Calculated properties

Q: What does DFT-LDA give for Hg6PSb (P-6m2)?
A: The calculated band gap is 0.0 eV.

Q: What does PET-OMat-S (machine-learned potential) give for rhombohedral MgBi2TiS6 (magnesium bismuth titanium sulfide) (#146)?
A: The lowest optical phonon at the zone centre (negative if imaginary) is 56.20 cm⁻¹.

Q: What does DFT-LDA give for cubic CdNi3O4 (cadmium nickel oxide) (#221) (ε_[111] = -0.5%, uniaxial) (remark: doubtful)?
A: The largest spin moment on one atom is 0.000 μB.

Task: estimate the HSE result for tetragonal In5PAs4 (#119) (ε_[110] = +3%, uniaxial).
Answer: calculated smallest direct gap 0.393 eV

Q: What does PET-OMat-S (machine-learned potential) give for CuAg3Cl4 (P-43m)?
A: The lowest optical phonon at the zone centre (negative if imaginary) is 17.83 cm⁻¹.

Task: estimate the PBE+D3(BJ) result for monoclinic Y4O4SeTe (#12) (remark: doubtful).
Answer: mean distance to the nearest neighbour 2.431 Å and lattice constant c 7.694 Å

Q: What does GGA-PBEsol give for trigonal TiMoN2 (titanium molybdenum nitride) (#164) (P = 10 GPa)?
A: The lowest optical phonon at the zone centre (negative if imaginary) is 245.6 cm⁻¹.

Q: What does mBJ give for orthorhombic Zn3STe2 (#21)?
A: The calculated smallest direct gap is 2.327 eV.